r2SCAN+rVV10 gives CaOCl (C2/m) (remark: doubtful) an electron band mass of 1.29 m_e.
DFT-PBEsol predicts that Sr6Mg3ZnCu2 (Cmmm, orthorhombic) has an average volume per atom of 30 Å^3/atom.
DFT-r2SCAN predicts that Y3Zn2Ga (P4/mmm, tetragonal) has a mean density of states in a window of roughly ±0.2 eV centred on EF of 0.751 states/eV per atom.
DFT (LDA) gives SnSeTe (P-3m1, trigonal) (+3% biaxial strain in the (0001) plane, other dimensions held) a calculated band gap Eg of 0.0 eV.
DFT-PBEsol gives Mo6RuAl (Pm-3, cubic) (remark: doubtful) a λ of 2.126 and an electron mean free path at 300 K of 0.861 nm.
DFT-PBEsol gives La2CoNiO6 (R-3, rhombohedral) a mean density of states in a window of roughly ±0.4 eV centred on EF of 0.539 states/eV per atom, a DOS spin polarization near EF of -43.85 % and a highest spin moment of any atom of 0.923 Bohr magnetons.
HSE06+BSE predicts that CaZrHf2O7 (C2, monoclinic) (-1% biaxial strain in the (001) plane) has a lowest direct exciton binding energy of 0.981 eV, an E_opt (first bright exciton) of 5.479 eV and a RI at 589 nm (incl. excitons) of 2.015.
DFT-PBEsol predicts that CuRh2Zn (I-4m2, tetragonal) has an average volume per atom of 13 Å^3/atom.